{"compound": "a Ga vacancy near the interface of Si3N4 on the polar faces of Al0.25Ga0.75N", "system": "5.8 Å into the Al0.25Ga0.75N from interface 1, the metal face, (0001), of Al0.25Ga0.75N against Si3N4, at a site bonded to 4 N", "method": "HSE06 hybrid DFT", "remark": "one site in one model; the defect moves or rebonds away from this site; this method missed its lab check; includes rebonding", "vertical level above valence band of Al0.25Ga0.75N (charge +3 to +2) [eV]": 2.29, "relaxation energy after the vertical transition (charge +3 to +2) [eV]": 1.09, "vertical level above valence band of Al0.25Ga0.75N (charge +2 to +3) [eV]": 0.25, "relaxation energy after the vertical transition (charge +2 to +3) [eV]": 0.95, "mass-weighted displacement ΔQ between the charge states (+3/+2) [amu^½ Å]": 4.1}
{"compound": "a Ga vacancy near the interface of SiO2 on the polar faces of Al0.25Ga0.75N", "system": "0.8 Å into the Al0.25Ga0.75N from interface 1, the metal face, (0001), of Al0.25Ga0.75N against SiO2, at a site bonded to 3 N + 1 O", "method": "HSE06 hybrid DFT", "remark": "one site in one model; includes a wider rearrangement of the stack; not converged with the cell's size; this method missed its lab check", "vertical level above valence band of Al0.25Ga0.75N (charge -2 to -3) [eV]": 3.57, "relaxation energy after the vertical transition (charge -2 to -3) [eV]": 0.84, "vertical level above valence band of Al0.25Ga0.75N (charge -3 to -2) [eV]": 2.05, "relaxation energy after the vertical transition (charge -3 to -2) [eV]": 0.68, "mass-weighted displacement ΔQ between the charge states (-2/-3) [amu^½ Å]": 2.2}